First-principles data

Crystal, Symmetry, Case, Functional, Remark, Result, experimental value
tetragonal Co2PtPdSi2, P4mm, "+2.25% strain along [110], no Poisson relaxation", r2SCAN meta-GGA, -, mean distance to the nearest neighbour 2.304 Å; shortest distance from Pd to its first shell of neighbours 2.373 Å; longest distance from Pd to its first shell of neighbours 3.019 Å, -
monoclinic CuAu3F8, C2/m, -, r2SCAN+rVV10, -, magnetic moment 0.0 μB per atom, -
tetragonal MoMnAl, I4mm, -, HSE06 hybrid DFT, -, formation energy 0.4 eV per atom, -
monoclinic ordered K0.5Na0.5MgGe2O5F, C2/m, -, SevenNet-l3i5 (machine-learned potential), -, formation energy -2.2 eV per atom, -
tetragonal ordered K0.5Na0.5TlSi, P4mm, -, LAK, doubtful, density of states within about 0.2 eV of the Fermi level 0.246 states/eV per atom, -
hexagonal Ti4GaSnN2, P-6m2, -, MACE-MPA-0 (machine-learned potential), -, formation energy -1.2 eV per atom, -
rhombohedral NbBS, R-3m, lattice fixed to that of NbBSe, rVV10, -, density of states within about 0.2 eV of the Fermi level 0.201 states/eV per atom, -
tetragonal AgAuAl2S4, I-4, -, DFT-LDA, -, formation energy -0.8 eV per atom, -
orthorhombic Zr4RhCu, Cmmm, -, r2SCAN+SOC, -, formation energy -0.4 eV per atom, -
tetragonal Mg2La3Ag, P4/mmm, -, DFT (PBEsol), -, volume 29 Å³ per atom, -
tetragonal HfZrMoAu, P4mm, -, HSE06 hybrid DFT, -, formation energy -0.4 eV per atom, -
monoclinic KAgZn3SO3, Cm, -, DFT (PBEsol), -, shear modulus (Hill average) 20.20 GPa; Young's modulus (Hill average) 53.73 GPa; highest zone-centre vibration of the computed cell 602.8 cm⁻¹; Poisson's ratio (Hill average) 0.330; longitudinal speed of sound in a polycrystal 4.015 km/s; transverse speed of sound in a polycrystal 2.022 km/s, -
MgAg3B, P63/mmc, -, LAK, doubtful: it includes the strain energy of another functional's geometry, formation energy 0.4 eV per atom, -
monoclinic PbNb2O6, C2/m, -, r2SCAN meta-GGA, -, lowest optical phonon at the zone centre (negative if imaginary) 51.19 cm⁻¹; mean electronic relative permittivity 4.782; long-wavelength refractive index (mean over directions) 2.187, "PbNb2O6 (phase not stated): refractive index = 2.43 (at 671 nm, middle principal value)"
orthorhombic La2Cu2Sn, Immm, -, HSE06 hybrid DFT, without LO-TO splitting, highest zone-center phonon 153 cm⁻¹, -
monoclinic ordered In1.5Al0.5S3, Cm, shear strain of +1.2% between the [100] and [010] directions, HSE06+D3(BJ), "doubtful: the cells may differ in a second way, such as a distortion that only some of them made, so their differences needn't come from the stated change", calculated smallest direct gap 1.845 eV; energy relative to the unstrained cell -0.558 meV/atom; shear stress 0.123 GPa, -
cubic Y3ScO, Pm-3m, -, DFT-LDA, -, volume 21 Å³ per atom, -
C49 TiSi2, -, -, HSEsol, -, calculated band gap 0.0 eV, "band gap = 0 eV (C49, metallic, no gap)"
La4GePTe2, P2/m, -, WC, -, calculated band gap 0.0 eV, -
trigonal CsKPbF6, P3m1, "(0001) biaxial strain, ε = -2%", r2SCAN meta-GGA, -, static dielectric constant 12, -
B3N2P, I-4m2, "+4.5% uniaxial strain along [100], other dimensions held", GFN1-xTB (tight binding), -, lowest optical phonon at the zone centre (negative if imaginary) 322.7 cm⁻¹, -
TlSe-type InGaTe2, I4/mcm, at 2 GPa, HISS+SOC, -, volume 29 Å³ per atom, -
Ca2Zn2S3Se, Pm, -, AM05, -, formation energy -1.2 eV per atom, -
tetragonal Li3UO4, I4/mmm, -, r2SCAN meta-GGA, -, volume 10 Å³ per atom, -